| crystal | case | method | remark | result |
|---|---|---|---|---|
| substitutional Ta on an Hf site near the amorphous HfO₂/amorphous SiO₂ interface | z = 0.1 Å into a-HfO₂ (z = 0 at interface 2), bonding neighbors: 7 O | HSE | one site in one model; a metastable level; the glass itself may hold the carrier; includes a wider rearrangement of the stack; not converged with the cell's size; this method missed its lab check | ε(-1/-2) − E_VBM, a-HfO₂ 4.87 eV; thermodynamic transition level (-1/-2), energy below the conduction band minimum of amorphous HfO₂ 0.68 eV; ε(-1/-2) − E_VBM, a-SiO₂ 5.34 eV; thermodynamic transition level (-1/-2), energy below the conduction band minimum of amorphous SiO₂ 2.13 eV; ε(-2/-3) − E_VBM, a-HfO₂ 4.62 eV; thermodynamic transition level (-2/-3), energy below the conduction band minimum of amorphous HfO₂ 0.93 eV |
| H-decorated O vacancy near the interface of amorphous HfO₂ on amorphous Al₂O₃ | z = 5.5 Å into amorphous HfO₂, with z = 0 at interface 1 | HSE | one site in one model; the passivant doesn't stay bonded at the defect; includes a wider rearrangement of the stack; an unsure charge correction; this method missed its lab check | ε(+3/+1) − E_VBM, a-HfO₂ 3.28 eV |